Computed values

Within HSE06, K2InSbI6 in R3 is found to have a ρ$_{calc}$ of 3.797 g/cm^3, a ⟨d$_{NN}$⟩ of 3.174 Å, a lattice parameter a of 8.556 Å, a lattice parameter c of 22.27 Å and an avg. NN distance at the Sb site (6 neighbors) of 3.031 Å.

Within r2SCAN, TaZrAl4 in F-43m is found to have a ρ$_{calc}$ of 6.383 g/cm^3, a ⟨d$_{NN}$⟩ of 2.743 Å, a lattice parameter a of 7.341 Å and an avg. NN distance at the Ta site (16 neighbors) of 3.077 Å.

Within r2SCAN, hexagonal Ni$_3$Au in P6$_3$/mmc, no. 194 is found to have a ρ$_{calc}$ of 12.54 g/cm^3, a ⟨d$_{NN}$⟩ of 2.503 Å, a lattice parameter a of 5.200 Å, a lattice parameter c of 4.221 Å and an avg. NN distance at the Au site (12 neighbors) of 2.618 Å.

Within r2SCAN+D3(BJ), triclinic C$_{16}$H$_4$I$_4$Sb$_4$ in P-1, no. 2 (under 1.5 GPa) is found to have a ρ$_{calc}$ of 4.115 g/cm^3, a ⟨d$_{NN}$⟩ of 1.504 Å and an avg. NN distance at the Sb site (2 neighbors) of 2.105 Å.

monoclinic C$_5$H$_{10}$N$_2$O$_2$ in C2/c, no. 15 was studied in HSE06+D3, where its ρ$_{calc}$ equals 1.519 g/cm^3, its ⟨d$_{NN}$⟩ equals 1.164 Å, its lattice parameter a equals 9.741 Å, its length of lattice vector b equals 7.686 Å, its lattice parameter c equals 7.601 Å and its conventional-cell β equals 90.25 °.

When CdSiO3 (rhombic) is measured, the density is 4.93 g/cm³. rhombohedral CdSiO$_3$ in R-3c, no. 167 was studied in PBEsol, where its ρ$_{calc}$ equals 6.771 g/cm^3, its ⟨d$_{NN}$⟩ equals 1.901 Å, its lattice parameter a equals 5.073 Å, its lattice parameter c equals 12.44 Å and its avg. NN distance at the Cd site (3 neighbors) equals 2.207 Å.

LiErNiSn in F-43m was studied in PBEsol, where its ρ$_{calc}$ equals 8.664 g/cm^3, its ⟨d$_{NN}$⟩ equals 2.797 Å, its lattice parameter a equals 6.460 Å and its avg. NN distance at the Er site (8 neighbors) equals 2.797 Å.

orthorhombic BaCeAuTe$_3$ in Cmcm, no. 63 was studied in PBEsol, where its ρ$_{calc}$ equals 7.495 g/cm^3, its ⟨d$_{NN}$⟩ equals 2.932 Å, its lattice parameter a equals 4.457 Å, its length of lattice vector b equals 14.92 Å, its lattice parameter c equals 11.43 Å and its avg. NN distance at the Ce site (6 neighbors) equals 3.144 Å.

BiInSb2Te6 in C2 (C2 order with 58% unlike pairs) was studied in PBEsol, where its ρ$_{calc}$ equals 7.120 g/cm^3, its ⟨d$_{NN}$⟩ equals 3.078 Å, its lattice parameter a equals 7.836 Å, its length of lattice vector b equals 22.54 Å, its lattice parameter c equals 7.483 Å and its conventional-cell β equals 109.8 °.

tetragonal Ni$_9$ZnAs$_2$ in P4/mmm, no. 123 was studied in r2SCAN, where its ρ$_{calc}$ equals 9.279 g/cm^3, its ⟨d$_{NN}$⟩ equals 2.461 Å, its lattice parameter a equals 3.541 Å, its lattice parameter c equals 10.61 Å and its avg. NN distance at the As site (12 neighbors) equals 2.501 Å.

tetragonal YAu$_2$Al$_2$ in I4/mmm, no. 139 was studied in r2SCAN, where its ρ$_{calc}$ equals 9.069 g/cm^3 and its ⟨d$_{NN}$⟩ equals 2.695 Å.

rhombohedral ZrTi$_2$NbN$_4$ in R3m, no. 160 was studied in r2SCAN, where its ρ$_{calc}$ equals 6.665 g/cm^3, its ⟨d$_{NN}$⟩ equals 2.168 Å, its lattice parameter a equals 3.087 Å, its lattice parameter c equals 30.42 Å and its avg. NN distance at the Zr site (6 neighbors) equals 2.251 Å.

Within r2SCAN, rhombohedral Y$_6$IrS$_{12}$ in R-3, no. 148 is found to have a ρ$_{calc}$ of 4.221 g/cm^3, a ⟨d$_{NN}$⟩ of 2.566 Å, a lattice parameter a of 11.66 Å and a lattice parameter c of 11.12 Å.

orthorhombic MgNi$_2$O$_4$ in Cmcm, no. 63 was studied in r2SCAN, where its ρ$_{calc}$ equals 5.545 g/cm^3, its ⟨d$_{NN}$⟩ equals 1.917 Å, its lattice parameter a equals 2.851 Å, its length of lattice vector b equals 9.319 Å, its lattice parameter c equals 9.275 Å and its avg. NN distance at the Ni site (6 neighbors) equals 1.954 Å.

cubic GeC$_2$N$_4$ in Pn-3m, no. 224 was studied in HSE06, where its ρ$_{calc}$ equals 1.582 g/cm^3, its ⟨d$_{NN}$⟩ equals 1.280 Å and its lattice parameter a equals 6.844 Å.

Within HSE06, tetragonal K$_2$AgBr$_7$ in I4/mmm, no. 139 is found to have a ρ$_{calc}$ of 3.367 g/cm^3, a ⟨d$_{NN}$⟩ of 2.794 Å, a lattice parameter a of 8.052 Å, a lattice parameter c of 11.34 Å and an avg. NN distance at the K site (12 neighbors) of 4.037 Å.

cubic NiAuSn in F-43m, no. 216 was studied in r2SCAN, where its ρ$_{calc}$ equals 10.77 g/cm^3, its ⟨d$_{NN}$⟩ equals 2.656 Å, its lattice parameter a equals 6.134 Å and its avg. NN distance at the Ni site (4 neighbors) equals 2.656 Å.

Within r2SCAN+rVV10, trigonal GePbC in P-3m1, no. 164 is found to have a ρ$_{calc}$ of 8.016 g/cm^3, a ⟨d$_{NN}$⟩ of 2.086 Å, a lattice parameter a of 3.819 Å, a lattice parameter c of 9.572 Å and an avg. NN distance at the Pb site (3 neighbors) of 2.353 Å.

monoclinic MoMnSe$_4$ in C2/m, no. 12 was studied in rev-vdW-DF2, where its ρ$_{calc}$ equals 6.387 g/cm^3, its ⟨d$_{NN}$⟩ equals 2.476 Å, its lattice parameter a equals 13.54 Å, its length of lattice vector b equals 3.376 Å, its lattice parameter c equals 5.873 Å and its conventional-cell β equals 115.3 °.

tetragonal Zr$_5$Zn$_4$Al in P4/mmm, no. 123 was studied in r2SCAN, where its ρ$_{calc}$ equals 6.675 g/cm^3, its ⟨d$_{NN}$⟩ equals 2.891 Å, its lattice parameter a equals 3.177 Å, its lattice parameter c equals 18.35 Å and its average first-shell bond length around the Zr site equals 3.009 Å.

Within rev-vdW-DF2, tetragonal Cd$_2$SeTe in P4/nmm, no. 129 is found to have a ρ$_{calc}$ of 6.953 g/cm^3, a ⟨d$_{NN}$⟩ of 2.842 Å, a lattice parameter a of 4.170 Å, a lattice parameter c of 11.85 Å and an average first-shell bond length around the Cd site of 2.949 Å.

tetragonal ScNiBi$_2$ in P4/nmm, no. 129 was studied in PBEsol, where its ρ$_{calc}$ equals 10.02 g/cm^3, its ⟨d$_{NN}$⟩ equals 2.828 Å, its lattice parameter a equals 4.422 Å, its lattice parameter c equals 8.841 Å and its avg. NN distance at the Sc site (13 neighbors) equals 3.159 Å.

orthorhombic MnNi$_5$Ag$_6$ in Immm, no. 71 was studied in PBEsol, where its ρ$_{calc}$ equals 10.03 g/cm^3, its ⟨d$_{NN}$⟩ equals 2.648 Å, its lattice parameter a equals 3.838 Å, its length of lattice vector b equals 7.496 Å, its lattice parameter c equals 11.46 Å and its avg. NN distance at the Ag site (12 neighbors) equals 2.690 Å.

Within r2SCAN, Cr6IrRh in Pm-3 (+1% biaxial strain in the (001) plane) is found to have a ρ$_{calc}$ of 10.26 g/cm^3, a ⟨d$_{NN}$⟩ of 2.354 Å, a smallest first-neighbour distance of iridium of 2.566 Å, a longest Ir–X distance (X = first-shell neighbor) of 2.587 Å and a lattice strain perpendicular to the (001) planes of -0.803 %.

IrSb3Se3S5 in Cm was studied in r2SCAN+rVV10, where its ρ$_{calc}$ equals 5.649 g/cm^3, its ⟨d$_{NN}$⟩ equals 2.517 Å, its lattice parameter a equals 12.57 Å, its length of lattice vector b equals 7.384 Å, its lattice parameter c equals 7.344 Å and its conventional-cell β equals 124.6 °.

ordered MgS$_{0.2}$Se$_{0.2}$Te$_{0.6}$ in R3m was studied in r2SCAN, where its ρ$_{calc}$ equals 3.436 g/cm^3, its ⟨d$_{NN}$⟩ equals 2.622 Å, its lattice parameter a equals 4.373 Å, its lattice parameter c equals 53.87 Å and its avg. NN distance at the Mg site (4 neighbors) equals 2.688 Å.

orthorhombic SeO in Ama2, no. 40 was studied in r2SCAN+D3(BJ), where its ρ$_{calc}$ equals 4.550 g/cm^3, its ⟨d$_{NN}$⟩ equals 1.656 Å, its lattice parameter a equals 3.721 Å, its length of lattice vector b equals 4.851 Å, its lattice parameter c equals 7.683 Å and its average first-shell bond length around the O site equals 1.656 Å.

trigonal In$_3$Y$_4$BN$_8$ in P3m1, no. 156 was studied in r2SCAN, where its ρ$_{calc}$ equals 5.347 g/cm^3, its ⟨d$_{NN}$⟩ equals 2.096 Å, its lattice parameter a equals 3.656 Å, its lattice parameter c equals 22.08 Å and its average first-shell bond length around the In site equals 2.197 Å.

Within r2SCAN, Zr2Ni3Si4 in P-3m1 is found to have a ρ$_{calc}$ of 5.640 g/cm^3, a ⟨d$_{NN}$⟩ of 2.333 Å, a lattice parameter a of 3.834 Å, a lattice parameter c of 10.89 Å and an avg. NN distance at the Zr site (3 neighbors) of 2.528 Å.

orthorhombic Ta$_3$Pd in Cmcm, no. 63 was studied in PBEsol, where its ρ$_{calc}$ equals 16.00 g/cm^3, its ⟨d$_{NN}$⟩ equals 2.734 Å, its lattice parameter a equals 6.166 Å, its length of lattice vector b equals 9.420 Å, its lattice parameter c equals 4.642 Å and its avg. NN distance at the Pd site (14 neighbors) equals 3.014 Å.

Within r2SCAN+D3(BJ), As2 Cu1 Ga1 Se6 in P$\bar{3}$1c, No. 163 is found to have a ρ$_{calc}$ of 5.394 g/cm^3, a ⟨d$_{NN}$⟩ of 2.390 Å, a lattice parameter a of 6.374 Å, a lattice parameter c of 13.25 Å and an avg. NN distance at the As site (4 neighbors) of 2.353 Å.

Within r2SCAN, monoclinic Sn$_2$InTe$_4$ in P2/m, no. 10 is found to have a ρ$_{calc}$ of 6.193 g/cm^3, a ⟨d$_{NN}$⟩ of 3.038 Å, a lattice parameter a of 7.356 Å, a length of lattice vector b of 4.263 Å, a lattice parameter c of 7.379 Å and a conventional-cell β of 91.77 °.